crystal, symmetry, experimental value, method, result
samarium silver sulfide SmAgS2, "R-3m, rhombohedral", -, vdW-DF-cx, D_calc 6.30 g/cm3; signed distance to the hull of all other phases (positive above) 100 meV per atom
ReO3-type ScF3, -, "density 2.5 g/cm³, cohesive energy 5.86 eV per atom (heats of formation)", r²SCAN, D_calc 2.59 g/cm3; signed distance to the hull of all other phases (positive above) -4220 meV per atom; cohesive energy 5.92 eV per atom
potassium iron oxide K3Fe2O8, "R-3m, rhombohedral", -, r²SCAN, D_calc 2.98 g/cm3; signed distance to the hull of all other phases (positive above) 59 meV per atom; cohesive energy 4.03 eV per atom; DOS at EF 0.57 per eV per atom
α-MnTe, P63/mmc, "density 6 g/cm³ (hexagonal, 298 K), cohesive energy 585 kJ/mol (heats of formation)", r²SCAN+rVV10, D_calc 6.30 g/cm3; cohesive energy 3.54 eV per atom
Mo2GaC MAX phase, "P63/mmc, hexagonal", density 8.79 g/cm³ (theoretical density from lattice parameters), r²SCAN, D_calc 8.56 g/cm3; signed distance to the hull of all other phases (positive above) 43 meV per atom; DOS at EF 0.54 per eV per atom
rubidium copper gold bromide Rb2CuAuBr6, "I4/mmm, tetragonal", -, r²SCAN+rVV10, D_calc 5.02 g/cm3; signed distance to the hull of all other phases (positive above) -5 meV per atom; cohesive energy 2.87 eV per atom
Na2S2O6, "P21/c, monoclinic", -, GGA-PBE, D_calc 1.87 g/cm3; signed distance to the hull of all other phases (positive above) 32 meV per atom; cohesive energy 4.26 eV per atom
La2Pd3Cu14 intermetallic, "R-3m, rhombohedral", -, r²SCAN, D_calc 8.78 g/cm3; signed distance to the hull of all other phases (positive above) 62 meV per atom; cohesive energy 4.11 eV per atom; DOS at EF 0.33 per eV per atom
lanthanum cerium gold telluride La2CeAu3Te3, "P-62m, hexagonal", -, GGA-PBE, D_calc 8.89 g/cm3; signed distance to the hull of all other phases (positive above) 69 meV per atom; cohesive energy 4.34 eV per atom; DOS at EF 0.49 per eV per atom
MoO2Cl2, "Pnma, orthorhombic", MoO2Cl2 (phase not stated): density 3.31 g/cm³ (290 K), GGA-PBE, D_calc 2.70 g/cm3; signed distance to the hull of all other phases (positive above) -43 meV per atom; cohesive energy 4.59 eV per atom
AgCuCoF6, Pc, -, r²SCAN+U, D_calc 4.93 g/cm3; signed distance to the hull of all other phases (positive above) 38 meV per atom
CmB2C2, P4/mbm, -, r²SCAN, D_calc 9.05 g/cm3; signed distance to the hull of all other phases (positive above) -63 meV per atom; cohesive energy 6.72 eV per atom; DOS at EF 0.17 per eV per atom